Calculated properties

Calculations on rock-salt CaO in Fm-3m with r2SCAN yield a frequency of the most intense IR-active phonon of 284 1/cm, an infrared intensity I<sub>IR</sub> of the strongest IR-active phonon of 1385 km/mol, an IR intensity summed over all modes of 1385 km/mol and a highest polar LO phonon frequency of 566 1/cm. When CaO (Fm-3m) is measured, the zone-centre LO phonon is 577 cm⁻¹.
Calculations on Zr<sub>7</sub>O<sub>11</sub>N<sub>2</sub> in P1 with r2SCAN yield a frequency of the most intense IR-active phonon of 400 1/cm, an infrared intensity I<sub>IR</sub> of the strongest IR-active phonon of 1653 km/mol, an IR intensity summed over all modes of 27702 km/mol and a highest polar LO phonon frequency of 784 1/cm.
With r2SCAN, we obtain for Al<sub>3</sub>InN<sub>4</sub> in Cm a frequency of the most intense IR-active phonon of 584 1/cm, an infrared intensity I<sub>IR</sub> of the strongest IR-active phonon of 1355 km/mol, an IR intensity summed over all modes of 8216 km/mol and a highest polar LO phonon frequency of 851 1/cm.
Calculations on MnNa<sub>3</sub>F<sub>6</sub> in P2<sub>1</sub>/c with r2SCAN+U and HSE06 yield a frequency of the most intense IR-active phonon of 539 1/cm, an infrared intensity I<sub>IR</sub> of the strongest IR-active phonon of 381 km/mol, an IR intensity summed over all modes of 1977 km/mol and a highest polar LO phonon frequency of 640 1/cm.